C$_6$H$_6$ClN$_3$O$_2$ [Pc, monoclinic] by r2SCAN+rVV10 => conduction-band effective mass 6.10 m₀
NbMgLa$_2$O$_6$ [P2$_1$/c, monoclinic] by r2SCAN => cell volume per atom 12.8 A^3/atom
La5Sb2Te2 [Cmce] by r2SCAN+rVV10 => ⟨q$_{Bader}$⟩(La) 1.28 e, ⟨q$_{Bader}$⟩(Sb) -1.69 e, ⟨q$_{Bader}$⟩(Te) -1.52 e
Zr$_2$GdLaO$_7$ [Imma, orthorhombic] by r2SCAN => cell volume per atom 13.9 A^3/atom
AuBiOTe [P4/nmm, tetragonal] by r2SCAN => energy spacing of the two uppermost valence bands 0.03 eV
AuNb$_3$Ti$_6$ [P2$_1$/m, monoclinic] by r2SCAN => ⟨q$_{Bader}$⟩(Ti) 0.78 e, ⟨q$_{Bader}$⟩(Nb) -0.93 e, ⟨q$_{Bader}$⟩(Au) -1.91 e
AmFr$_2$Cl$_6$ [I4/mmm, tetragonal] by r2SCAN+rVV10 => saturation magnetization 0.20 T
RhZr [Cmcm, orthorhombic] by r2SCAN => ρλ figure of merit along the worst transport axis 42.2 ×10⁻¹⁶ Ω m²